Computed values

Task: estimate the DFT-r2SCAN result for N11Sn6Y3 in #100.
Answer: me* 0.23 m₀

Task: estimate the DFT-PBEsol result for NiAs-type IrSn.
Answer: product of resistivity and electron mean free path in the ab plane 9.953 10⁻¹⁶ Ω m² and ρ0 × λ (∥ c) 14.72 10⁻¹⁶ Ω m²

Q: What does DFT-PBE give for LaYTa2O8 in P2?
A: The computed electronic band gap is 3.95 eV.

Q: What does PBE+D3(BJ) give for demicheleite-(Br) (BiSBr) in Pnma (+2.4% uniaxial strain along [010])?
A: The directional harmonic mean hole mass ⟨1/mh*⟩⁻¹ is 0.756 m₀, the elastic strain energy is 2.107 meV per atom and the uniaxial stress σ (positive in tension) is 1.047 GPa.